We ran rev-vdW-DF2 on IrF* dissociation to Ir* and F* on Ir(111) at a preadsorbed B coverage of 23.3 nm⁻² (slab area 1.03 × 10⁻¹⁴ cm² per cell) (remark: the surface itself rearranges; the search may have missed a lower arrangement of the layer) and found that its Ir-F distance in the transition state (breaking bond) is 2.12 Å, its magnitude of the transition state's imaginary frequency (rigid slab) is 148 cm-1, its net Bader charge on the adsorbate in the transition state is -0.84 e and its zero-point correction to the forward barrier is -0.01 eV.